First-principles data

Q: What does r2SCAN-D4/SMD//B3LYP-D4 give for the aqueous cleavage of the Si-H bond of Si(SiH3)(CH3)(OH)-H (a cluster model of silicon with carbon) by HF (3 further explicit waters, etchant at 1 mol/L, associative path) (remark: this method missed its lab check)?
A: The reactant-complex free energy at 25 °C, referenced to the free reactants is 18.0 kJ/mol, the Gibbs energy of the addition intermediate at 25 °C measured from the isolated reactants is 63.0 kJ/mol, the G(TS2) − G(separated reactants) for the Si–H bond-breaking and H-transfer step at 25 °C is 54.0 kJ/mol and the Gibbs free energy of the product complex relative to the separated reactants at 25 °C is -82.5 kJ/mol.

Q: What does r²SCAN give for a Ga atom (bonded to 5 O; to 4 O without the defect; 2.95 Å from the defect) at interstitial H (charge -1; as a hydroxyl; nearest metals Ga at 2.4 Å, In at 2.6 Å, In at 2.7 Å, Ga at 2.7 Å and Ga at 2.9 Å) in amorphous InGaZnO4 of low density (5.53 g/cm³) (remark: not checked against measurements; a learned potential made the glass; metals trap two of the electrons, and in HSE06 such forms are almost never as stable as charge +1; without the cell's charged background, about 0.2 eV higher per unit of positive charge; with the core hole its sign may differ)?
A: The Ga 1s XPS binding energy shift (initial-state approximation) referenced to the mean of all Ga sites in the defect-free film is -0.20 eV and the Ga 1s binding energy shift in the initial-state approximation, relative to the same atom without the defect is -0.18 eV.

Task: estimate the optB88-vdW result for atomic H adsorbed on bare C54-TiSi2(001) (coverage 0.64 per nm²) (remark: the thin slab distorts; the surface is metastable, as it has a lower form).
Answer: shortest H(adsorbate)-Ti(surface) bond length 2.00 Å

Task: estimate the ωB97M-V//PBE0-D3(BJ) result for the gas-phase reaction ZrCl4 + HF → ZrFCl3 + HCl (remark: not checked against measurements; the reactants first form a complex; the barrier from the reactants' complex may be much higher).
Answer: ΔH‡ (298 K), one step, relative to separated reactants -2.3 kJ/mol, Gibbs free energy of activation at 298 K and 1 bar (one step, relative to separated reactants) 36 kJ/mol, Gibbs free energy of activation at 500 K and 1 bar (one step, relative to separated reactants) 62 kJ/mol and Gibbs free energy of activation at 700 K and 1 bar (one step, relative to separated reactants) 89 kJ/mol

Task: estimate the r²SCAN result for Cu self-diffusion along the Σ13 (431)[-111] symmetric tilt grain boundary in fcc Cu (remark: this method missed its lab check).
Answer: Cu monovacancy formation energy 0.17 eV and self-interstitial formation energy E_f^SIA of Cu 0.12 eV

Task: estimate the RPBE + Boltzmann transport with electron-phonon scattering result for Heusler Rh2CuSn (remark: the same calculation in r2SCAN missed its lab check on Hall coefficients for a constant mean free path).
Answer: ordinary Hall effect (OHE) coefficient at 295 K (weak field, negative for electrons) 3.33 ×10⁻¹⁰ m³/C and phonon-limited Hall mobility μH at 295 K 61 cm²/(V s)

Task: estimate the HSE06 on r2SCAN geometries result for an O atom (bonded to 1 In and 3 Zn; 3.38 Å from the defect) at interstitial H (charge +1; as a hydroxyl; nearest metals Zn at 2.4 Å, Zn at 2.5 Å, Zn at 2.7 Å, Ga at 2.9 Å and In at 2.9 Å) in amorphous InGaZnO_x (In/Ga/Zn molar ratio 1/3/6) (remark: such values missed their lab check; a learned potential made the glass).
Answer: C_Q(¹⁷O) 3.87 MHz

Q: What does r²SCAN give for an O atom (of a hydroxyl; neighbours In at 2.16 Å (which has 6 O), In at 2.18 Å (5 O); H at 0.986 Å; 0.99 Å from the defect) at interstitial H (charge -1; as a hydroxyl; nearest metals In at 2.6 Å, In at 2.6 Å, Zn at 2.7 Å, In at 2.7 Å and In at 2.9 Å) in amorphous In-Zn oxide (In:Zn = 1:1) (remark: such values missed their lab check; a learned potential made the glass; it may ionize in a larger cell; metals trap two of the electrons, and in HSE06 such forms are almost never as stable as charge +1)?
A: The C_Q(¹⁷O) is 7.03 MHz and the η (EFG) is 0.47.

Q: What does ωB97M-V/SMD//B3LYP-D4 give for Si(OH)F-Si bond hydrolysis on model Si(100) (edge of a Si10 cage, H caps, water as reactant and solvent) (3 further explicit waters, in pure water, an alternative to the lowest path found, associative path) (remark: this method missed its lab check)?
A: The Gibbs free energy of activation ΔG‡ at 25 °C for the greatest climb from the reactants or any previously reached minimum is 74.6 kJ/mol.

Q: What does RPBE//rev-vdW-DF2 give for the reaction CH2* → CH* + H* on Ru(0001)?
A: The barrier height from the adsorbed reactant to the transition state is 0.07 eV.

Q: What does r²SCAN give for a Zn atom (bonded to 4 O; 3.54 Å from the defect) at an O vacancy holding two H (charge +2; as one H on metal and a hydroxyl; the missing O was bonded to 2 In and 2 Zn; nearest metals Zn at 1.9 Å, In at 2.0 Å, In at 2.3 Å, Zn at 3.0 Å and Zn at 3.5 Å) in amorphous In-Zn oxide (In:Zn = 1:2) (remark: not checked against measurements; a learned potential made the glass; without the cell's charged background, about 0.2 eV higher per unit of positive charge; with the core hole its sign may differ)?
A: The Zn 1s XPS binding energy shift (initial-state approximation) referenced to the mean of all Zn sites in the defect-free film is -0.11 eV and the Zn 1s binding energy shift in the initial-state approximation, relative to the same atom without the defect is -0.08 eV.

Task: estimate the r2SCAN+rVV10//rev-vdW-DF2 result for HCN* on Si-terminated TaSi2(10-12) (remark: the same calculation in rev-vdW-DF2 missed its lab check on binding energies).
Answer: Gibbs free energy change on adsorption (harmonic) at 200 °C and 10 Pa -0.91 eV, Gibbs free energy change on adsorption (harmonic) at 300 °C and 10 Pa -0.64 eV and Gibbs free energy change on adsorption (harmonic) at 400 °C and 10 Pa -0.38 eV

Q: What does GGA-PBEsol give for wurtzite Al0.67Sc0.33N doped with 16.7% Y on the cation sites (stress-free, one quasi-random Al24Sc16Y8N48 cell) (remark: the same calculation in r2SCAN+rVV10 missed its lab check)?
A: The kt^2 is 31.4 %.

Q: What does PBEsol on r2SCAN geometries give for Cu on Co's site in CoSi2 (Fm-3m) (remark: not checked against measurements)?
A: The dissolution energy of Cu with elemental bulk Cu and Co as reference states is 1.34 eV.

Task: estimate the r2SCAN+rVV10//rev-vdW-DF2 result for CH3CCH2(a) → CH3CCH(a) + H(a) on the W(110) facet (remark: the same calculation in rev-vdW-DF2 missed its lab check; the saddle is mainly another motion than the bond's breaking).
Answer: barrier height from the adsorbed reactant to the transition state 0.02 eV

Q: What does r2SCAN+rVV10 give for ZrO2:Fe (Pca2₁, 18.8% cation-site substitution, 4.69% of O sites vacant for charge balance) (stress-free, one quasi-random Zr26Fe6O61 cell, lowest unconstrained path found for polarization reversal in 32 formula units) (remark: the saddle is unconfirmed)?
A: The volume per cation site at the transition state is 33.53 Å³ and the computed bandgap energy (at the transition state) is 1.48 eV.